Within HSE06 hybrid DFT, ordered Zn0.75Cd0.25O (#215) (remark: doubtful: it includes the strain energy of another functional's geometry) is found to have a mixing enthalpy with respect to F-43m ZnO and F-43m CdO of 25.78 meV per atom.
Within HSE06 hybrid DFT, ordered Zn0.25Cd0.75O (#215) (remark: doubtful: it includes the strain energy of another functional's geometry) is found to have a mixing enthalpy with respect to F-43m ZnO and F-43m CdO of 17.14 meV per atom.